Computed values

| Compound | Symmetry | Functional | Result | experimental value |
|---|---|---|---|---|
| cubic Ga8InRu3Y3 | Pm-3m, cubic | DFT (r2SCAN) | imaginary part of the interband dielectric function at 3 eV 13; imaginary part of the interband dielectric function at 5 eV 11 | - |
| tetragonal Pd6VNb | P4/mmm, tetragonal | DFT (r2SCAN) | g(EF) 0.36 per eV per atom | - |
| tetragonal CuRhY2 | P4/mmm, tetragonal | DFT (r2SCAN) | optical dielectric constant (real part, 633 nm) -5.0; imaginary part of the relative permittivity at 633 nm 10 | - |
| tetragonal In2Pd9Hf | P4/mmm, tetragonal | DFT (r2SCAN) | g(EF) 0.45 per eV per atom | - |
| YMgPd2Ga2 | P-3m1 | DFT (r2SCAN) | number of electrons in occupied 4p states per Ga atom 2.5; occupied Ga 4p band center relative to the Fermi level -2.73 eV | - |
| tetragonal Bi2LuO4Br | P4/mmm, tetragonal | DFT (r2SCAN) | number of electrons in occupied 5d states per Lu atom 1.1; normalized first moment of the occupied Lu 5d projected density of states about the VBM -3.20 eV; number of electrons in occupied 4f states per Lu atom 14; normalized first moment of the occupied Lu 4f projected density of states about the VBM -2.26 eV; number of electrons in occupied 6s states per Bi atom 1.7; normalized first moment of the occupied Bi 6s projected density of states about the VBM -8.33 eV | - |
| trigonal CdTlAsCl6 | P312, trigonal | r²SCAN+rVV10 | computed Eg 3.07 eV | - |
| Rh2O3(II)-type iron sesquioxide | - | r²SCAN+U | iron electric field gradient (Vzz) 3.96 ×10²¹ V/m²; quadrupole asymmetry parameter for iron 0.63 | - |
| hexagonal GaPtMg | P-62m, hexagonal | DFT (r2SCAN) | electronic density of states N(EF) with SO coupling 0.30 per eV per atom | - |
| monoclinic Sn3Ba2O8 | C2/m, monoclinic | DFT (r2SCAN) | C46 -2.7 GPa | - |
| hexagonal GaRh2 | P63/mmc, hexagonal | DFT (r2SCAN) | g(EF) 0.59 per eV per atom | - |
| orthorhombic Er2S3 (erbium sesquisulfide) | Pnma, orthorhombic | DFT (r2SCAN) | G 47.8 GPa; Young's modulus E 122 GPa; Poisson ratio (ν) 0.27; crystal density 6.85 g/cm³; K 87.2 GPa; universal elastic anisotropy (AU) 0.28 | Er2S3 (monoclinic, P21/m): density = 6.21 g/cm³ (theoretical density) |
| monoclinic Pb3Ra2O8 | C2/m, monoclinic | DFT (r2SCAN) | mean Bader charge on radium atoms 1.67 e; mean Bader charge on lead atoms 2.07 e; mean Bader charge on oxygen atoms -1.19 e | - |
| YNiZn | Pnma | DFT (r2SCAN) | C11 135 GPa; C12 78.0 GPa; C13 59.7 GPa; C22 123 GPa; C23 93.6 GPa; C33 136 GPa | - |
| monoclinic InAg8Cu2 | C2/m, monoclinic | DFT (r2SCAN) | unscreened plasma frequency 7.52 eV; r.m.s. Fermi speed 11.5 ×10⁵ m/s; ρλ 10.4 ×10⁻¹⁶ Ω m²; ħω_p,min 7.21 eV; maximum plasma frequency 7.70 eV; product of resistivity and electron mean free path along the most favourable axis 10.0 ×10⁻¹⁶ Ω m² | - |
| Tl4NpSe4 | C2/m | r²SCAN+rVV10 | electron m* (∥ b) 3.5 m0; effective electron mass at 3° to the ab-plane normal 6.4 m0; electron effective mass along a direction 3° from [100] 9.1 m0 | - |
| orthorhombic HfCuTlTe2Se | Cmcm, orthorhombic | r²SCAN+rVV10 | cell volume per atom 25.9 Å³ per atom | - |
| rhombohedral CsIBr2 (cesium dibromoiodide) | R-3m, rhombohedral | r²SCAN+rVV10 | cell volume per atom 59.2 Å³ per atom | - |
| triclinic C30H38O6 | P-1, triclinic | r²SCAN+rVV10 | number of electrons in occupied 2p states per C atom 2.8; normalized first moment of the occupied C 2p projected density of states about the VBM -4.73 eV; number of electrons in occupied 1s states per H atom 0.7; normalized first moment of the occupied H 1s projected density of states about the VBM -5.14 eV; number of electrons in occupied 2p states per O atom 4.5; normalized first moment of the occupied O 2p projected density of states about the VBM -4.31 eV | - |
| trigonal ThNaKF6 | P-3, trigonal | r²SCAN shifted to the HSE06 gap | long-wavelength refractive index 1.48; high-frequency dielectric constant 2.18; index of refraction n for 589 nm light 1.48; Δn(λ → ∞) 0.010; birefringence (λ = 589 nm) 0.011; Abbe number 98 | - |
| cubic AuCa2P | Fm-3m, cubic | DFT (r2SCAN) | CBM effective mass 0.18 m0 | - |
| monoclinic Zr6Rb2O13 | C2/m, monoclinic | r²SCAN shifted to the HSE06 gap | long-wavelength refractive index 1.88; high-frequency dielectric constant 3.54; index of refraction n for 589 nm light 1.91; Δn(λ → ∞) 0.075; birefringence (λ = 589 nm) 0.080; Abbe number 40 | - |
| Sc3IrIn3Sn2 | P-62m | DFT (r2SCAN) | reflection dip wavelength λ_dip 570 nm; minimum reflectance of the dip 45 % | - |
| tetragonal VInMgO4 | P4122, tetragonal | r²SCAN+U | avg. spin mag. moment per V (own + induced) 2 μB | - |